Simulation summary

With PBEsol, we obtain for Co2SbAsS2 (#4) a softest optical mode frequency at q = 0 (negative if unstable) of 123.5 1/cm.
Calculations on K2NaNbO4 (#82) with LDA (remark: doubtful: it includes the strain energy of another functional's geometry) yield a formation enthalpy of -2.44 eV atom⁻¹.
Calculations on BaPbW2O6 (#225) with AM05 yield a V/N of 12.8 A^3/atom.
Calculations on Ca2ZnCdSi2 (C2/m) with r2SCAN yield a density ρ of 3.897 g/cm³, a mean nearest-neighbor separation of 2.694 Å, a cell parameter a of 18.07 Å, a b-axis lattice constant of 4.325 Å, a lattice constant c of 7.534 Å and an angle between the a and c axes of the conventional cell of 114.6 degrees.
With BEEF-vdW, we obtain for NaLiS2 (#187) (remark: without LO-TO splitting) a top zone-centre optical mode of 397 1/cm.
Calculations on O (#63) with rev-vdW-DF2 (remark: without LO-TO splitting) yield a top zone-centre optical mode of 1545 1/cm.
Calculations on CdSc2InN (#123) with PBEsol yield a V/N of 17.7 A^3/atom.
Calculations on MgZn3S2Se2 (P3m1) with r2SCAN (remark: without LO-TO splitting) yield a top zone-centre optical mode of 356 1/cm.
With PBEsol+DMFT, we obtain for VFeRhPt (Pmmm) (+1% uniaxial strain along [001]) a largest local d moment surviving at long times in the paramagnet of 1.731 μB, a largest instantaneous d-electron local moment of 2.383 μB and a quasiparticle mass renormalisation of 2.820.
Calculations on Ca6Se4S (#5) with HSE06 yield a V/N of 27.5 A^3/atom.
With HSE06, we obtain for Mg3HfTi2Ir3Al3 (#44) (remark: doubtful: it includes the strain energy of another functional's geometry) a mixing enthalpy with respect to F-43m MgTiIrAl and F-43m MgHfIrAl of 3.038 meV atom⁻¹.
Calculations on NiO (P42/mmc) with r2SCAN yield a cell parameter a of 2.791 Å, a lattice constant c of 4.976 Å, a density ρ of 6.401 g/cm³, a mean nearest-neighbor separation of 1.869 Å and an average distance d_avg from Ni to the 4 nearest atoms of 1.869 Å. As measured, NiO (bunsenite, Fm-3m) has a density of 6.809 g/cm³ (X-ray density).
Calculations on ScRh3B2 (P6/mmm) (+4.5% shear strain between [0001] and [1-100]) with PBEsol+DMFT yield a largest local d moment surviving at long times in the paramagnet of 0.040 μB, a largest instantaneous d-electron local moment of 1.236 μB and a quasiparticle mass renormalisation of 1.064.
With HSE06, we obtain for Na2HgSiS3Te (Cm) a calculated E_g (direct) of 2.066 eV.
With MS-B86bl, we obtain for VPbO2 (#166) ([1-100] axis strained uniaxially by +2%) a near-Fermi-level density of states (DOS, window half-width ≈ 0.2 eV) of 0.468 states/eV per atom, a mean carrier speed at the Fermi energy of 3.735 10⁵ m/s, an electron spin polarization in an energy window around E_F of 84.78 % and a largest single-site spin moment (m_max) of 1.765 μB.
Calculations on LaYSeS (R3m) with MS2 yield a formation enthalpy of -2.15 eV atom⁻¹.